Computed values

DFT (r2SCAN) run on ScRuPtSn in I-4m2, Ge substituting for Sn, 1 in 8 finished: DOS within ~0.4 eV of E_F = 0.268 states/eV per atom
DFT (r2SCAN) run on TlAuTi in F-43m, no. 216 finished: volume per atom = 21.4 Å³ per atom
DFT (r2SCAN) run on Ba5LaO6 in C2/m, neutral O vacancy (site 2 of 2), 36-atom cell finished: DOS within ~0.4 eV of E_F = 0.274 states/eV per atom
r²SCAN+D3(BJ) run on LaHCl2 in P63/mmc, no. 194, neutral vacancy on the La sublattice, 32-atom cell finished: M_tot per cell = 1 Bohr magnetons
DFT (LDA) run on CdHg2S2Se in C2, neutral Cd interstitial, 24-atom cell, from the pure elements (remark: doubtful: it includes the strain energy of another functional's geometry) finished: formation energy = 0.84 eV
DFT (r2SCAN) run on VGe2 in I4/mmm, (100) surface, 8.1 Å film (remark: doubtful) finished: magnetic moment per atom = 0.21 μB per atom
DFT (r2SCAN) run on stishovite (SiO2) in P42/mnm, no. 136, Na on the Si site, 12.5% Na finished: unit-cell parameter a = 4.246 Å, c-axis length = 2.753 Å, average of the 6 shortest interatomic distances from the doping site = 2.044 Å, per-atom volume change ΔV/V_0 = 6.127 %
DFT (r2SCAN) run on Zn6Se5Te in Cm, no. 8 finished: calculated largest energy gap near the Fermi level = 1.512 eV, calculated energy separation between the highest filled and lowest empty states = 1.512 eV
HSE06+D3(BJ) run on Ga3In3STe5 in Cm, no. 8 finished: calculated minimum vertical band gap = 1.304 eV, hole effective mass m_h* harmonically averaged over directions = 0.328 mₑ
SevenNet-l3i5 (machine-learned potential) run on SnPb2S2Se in P-3m1, no. 164 (remark: without LO-TO splitting) finished: top zone-centre optical mode = 242 cm-1
SevenNet-0 (machine-learned potential) run on PbSnZn2As2Sb2 in C2, no. 5 (remark: doubtful: it relaxed to a cell whose proportions differ from the given one's by over 8%) finished: G_VRH = 10.39 GPa, VRH-averaged elastic modulus E = 28.64 GPa, max. Γ phonon freq. (computed cell) = 207.8 cm-1, Poisson's ratio (Hill) = 0.378, longitudinal wave speed c_L in a polycrystal = 3.013 km s⁻¹, speed of sound (shear waves, polycrystal) = 1.336 km s⁻¹
PBEsol+D3(BJ) run on BaGaAl in P-6m2, (11-20) surface, 4.4 Å film finished: work function = 2.89 eV